DFT results

[DFT-r2SCAN] LaBN [Cmcm]: volume = 14.3 Å³/atom
[DFT-r2SCAN] Al5Cu7Zr [Imm2]: volume = 13.6 Å³/atom
[DFT-r2SCAN] Ge2Ho2Mg [P4/mbm]: volume = 21.8 Å³/atom
[DFT-r2SCAN] AgGe2O48Si21 [P1]: volume = 12.7 Å³/atom
[DFT-r2SCAN] As3Dy4S [I4/mmm]: volume = 23.5 Å³/atom
[r²SCAN+D4] NY2 [R-3m]: volume = 21.0 Å³/atom
[DFT-r2SCAN] GdCu2 [P6/mmm]: volume = 18.5 Å³/atom
[DFT-r2SCAN] Cu6Ga3Zn [P21/m]: volume = 12.6 Å³/atom
[r²SCAN+rVV10] CDy2N2O2 [P-3m1]: volume = 13.7 Å³/atom
[DFT-r2SCAN] Ag2Se4SiZn [I-4]: volume = 24.1 Å³/atom
[DFT-r2SCAN] CaRu [Pm-3m], NM calculation: volume = 19.5 Å³/atom
[r²SCANh] GaNb3O9 [Pmc21]: volume = 12.0 Å³/atom